[GGA-PBEsol] BaTiS4 [C2/c], (001)-oriented surface, 11.1 Å film: electron affinity (EA) = 4.0 eV